Computed values

[r2SCAN] Cu3VAsO8 in P-1, #2, random substitutional alloy: average V–O nearest-neighbor distance = 1.72 angstrom, average As–O nearest-neighbor distance = 1.70 angstrom
[r²SCAN+rVV10] Sc2Te1.875S1.125 in Fddd, random alloy: average Sc–Te nearest-neighbor distance = 2.90 angstrom, average Sc–S nearest-neighbor distance = 2.63 angstrom
[r²SCAN+rVV10] As2S0.312Se2.688 in P21/c, random alloy: average As–S nearest-neighbor distance = 2.29 angstrom, average As–Se nearest-neighbor distance = 2.42 angstrom
[r2SCAN] La2Cu0.5Pd0.5O4 in I4/mmm, #139, random substitutional alloy: average Cu–O nearest-neighbor distance = 1.98 angstrom, average Pd–O nearest-neighbor distance = 2.06 angstrom
[r²SCAN+rVV10] GaSe1−xSx (x = 0.375) in P63/mmc, #194, random substitutional alloy: average Ga–Se nearest-neighbor distance = 2.45 angstrom, average Ga–S nearest-neighbor distance = 2.34 angstrom
[r2SCAN] (LuxBi1−x)2Ru2O7 (x = 0.75) in Fd-3m, #227, random substitutional alloy: average Lu–O nearest-neighbor distance = 2.36 angstrom, average Bi–O nearest-neighbor distance = 2.45 angstrom
[r2SCAN] Sr(InxY1−x)2O4 (x = 0.375) in Pnma, #62, random substitutional alloy: average In–O nearest-neighbor distance = 2.23 angstrom, average Y–O nearest-neighbor distance = 2.28 angstrom
[r²SCAN+rVV10] ScxTi1−xTe (x = 0.25) in P63/mmc, #194, random substitutional alloy: average Sc–Te nearest-neighbor distance = 2.91 angstrom, average Ti–Te nearest-neighbor distance = 2.87 angstrom
[r2SCAN] V0.5Ti0.5B2 in P6/mmm, random alloy: average V–B nearest-neighbor distance = 2.32 angstrom, average Ti–B nearest-neighbor distance = 2.34 angstrom
[r²SCAN+rVV10] (BixIn1−x)2Se3 (x = 0.639) in R-3m, #166, random substitutional alloy: average Bi–Se nearest-neighbor distance = 2.96 angstrom, average In–Se nearest-neighbor distance = 2.82 angstrom
[r2SCAN] Ta2.25Ru0.75N5 in Cmcm, random alloy: average Ta–N nearest-neighbor distance = 2.09 angstrom, average Ru–N nearest-neighbor distance = 2.07 angstrom
[r2SCAN] La3Ir0.375Ta0.625O7 in Cmcm, random alloy: average Ir–O nearest-neighbor distance = 1.98 angstrom, average Ta–O nearest-neighbor distance = 2.00 angstrom